First-principles data

AuBaGeSr (#160) was studied in DFT-r2SCAN, where its basal-plane ρλ equals 23.36 10⁻¹⁶ Ω m² and its ρλ along the c-axis equals 114.4 10⁻¹⁶ Ω m².

GeSi₅Sn₂ (#156) was studied in DFT-r2SCAN, where its lowest optical-branch frequency at the BZ center (negative for an imaginary mode) equals 49.57 cm⁻¹, its average κ_L at 300 K equals 41.11 W m-1 K-1, its lattice thermal conductivity perpendicular to the c axis at 300 K equals 47.96 W m-1 K-1, its c-axis lattice thermal conductivity at 300 K equals 27.41 W m-1 K-1 and its mean phonon thermal conductivity κ_ph at 300 K, excluding phonon-isotope scattering equals 46.53 W m-1 K-1.